Computed values

LuCu4 [I4/m] was studied in BEEF-vdW, where its average volume per atom equals 15.2 Å^3/atom.